crystal, symmetry, system, theory, remark, result
NbNi₂, I4/mmm, "neutral Ni-on-Nb antisite (Ni_Nb), 27-atom simulation cell", rSCAN, -, density of states N(E) averaged over approximately EF ± 0.4 eV 0.700 states/eV per atom
CaRh₂O₆, P3̄1m, "neutral Rh vacancy (V_Rh), 27-atom simulation cell", OFR2, -, density of states N(E) averaged over approximately EF ± 0.4 eV 0.674 states/eV per atom; spin polarisation near the Fermi level 7.47 %; total spin magnetic moment of the cell 7.74 μB; max. atomic spin moment ms 0.919 μB
Ca₃PdGa₃Ge₂, P31m, "Al at the Ge position (Al_Ge), on 1 of 6 sublattice sites", hybrid DFT (HSE06), -, density of states N(E) averaged over approximately EF ± 0.4 eV 0.312 states/eV per atom
Mg₄Ta₃MnN₈, R3̄m, "C at the N position (C_N) (next to 3 Mg and 3 Ta), on 1 of 16 sublattice sites", DFT (r2SCAN), -, density of states N(E) averaged over approximately EF ± 0.4 eV 0.222 states/eV per atom; spin polarisation near the Fermi level 34.39 %; total spin magnetic moment of the cell 8.769 μB; max. atomic spin moment ms 3.998 μB
RhPd₃, Pm3̄m, -, r2SCAN+SOC, -, density of states N(E) averaged over approximately EF ± 0.4 eV 1.583 states/eV per atom
Hf₂W₂C₃Si, P6₃/mmc, "Nb at the W position (Nb_W), doped with 8.33% niobium", DFT (r2SCAN), -, density of states N(E) averaged over approximately EF ± 0.4 eV 0.336 states/eV per atom
CoZnO₂, Pc, -, DFT (PBEsol), -, density of states N(E) averaged over approximately EF ± 0.4 eV 0.455 states/eV per atom; max. atomic spin moment ms 2.137 μB
Nb₃Se₂, -, 2D form, hybrid DFT (HSE06), doubtful, density of states N(E) averaged over approximately EF ± 0.4 eV 0.322 states/eV per atom
V₃Se₃S, Cm, -, DFT (PBEsol), doubtful: it relaxed to a cell whose proportions differ from the given one's by over 8%, density of states N(E) averaged over approximately EF ± 0.4 eV 0.584 states/eV per atom; spin polarisation near the Fermi level 14.23 %; max. atomic spin moment ms 1.389 μB; excess enthalpy over a mechanical mixture of C2/m V₃Se₄ and C2/m V₃S₄ -14.04 meV/atom
Rh3Ni2CuAl6, C2/m, -, OFR2, -, density of states N(E) averaged over approximately EF ± 0.4 eV 0.453 states/eV per atom
Ti₅Ru₈Al₃, P2/m, -, hybrid DFT (HSE06), -, density of states N(E) averaged over approximately EF ± 0.4 eV 0.286 states/eV per atom
CaAu₂, Imma, "neutral interstitial N atom (Nᵢ), 24-atom simulation cell", DFT (PBEsol), -, density of states N(E) averaged over approximately EF ± 0.4 eV 0.301 states/eV per atom
FeRhNi₂, I4/mmm, -, DFT (PBEsol), -, density of states N(E) averaged over approximately EF ± 0.4 eV 1.062 states/eV per atom; spin polarisation near the Fermi level -25.61 %; max. atomic spin moment ms 2.889 μB
A15 V3Au, Pm-3n, "Hf substituting for V, 1 in 24", DFT-LDA, -, density of states N(E) averaged over approximately EF ± 0.4 eV 1.368 states/eV per atom; total spin magnetic moment of the cell 0.014 μB; max. atomic spin moment ms 0.006 μB
HfTi7C2N2, Pmm2, -, optB88-vdW, -, density of states N(E) averaged over approximately EF ± 0.4 eV 0.621 states/eV per atom
rock-salt ZrC, Fm-3m, "Nb substituting for Zr, 1 in 16", DFT (PBEsol), -, density of states N(E) averaged over approximately EF ± 0.4 eV 0.175 states/eV per atom